DFT results

[r2SCAN ΔSCF on r2SCAN+rVV10 geometries] bare Pt(111), surface Pt atom (bonded to H and 9 Pt, and to C of the adsorbate; 0.2 Å above the adsorbate-free surface's top heavy atom) beside reacted dicobalt hexacarbonyl tert-butylacetylene (split into C12H9Co2O6 (on Pt) and H (on Pt)), coverage 0.94 per nm² (remark: its lab check passed, but had no case like this; other products may be lower): Pt 4f7/2 binding energy (referenced to the Fermi level, calibrated to one measured line) = 71.35 eV, ΔEB(Pt 4f7/2) relative to the substrate line = 0.29 eV, initial-state component of the Pt 4f7/2 binding energy shift with respect to the substrate line = -0.07 eV, final-state contribution to the Pt 4f7/2 core-level shift relative to the substrate peak = 0.36 eV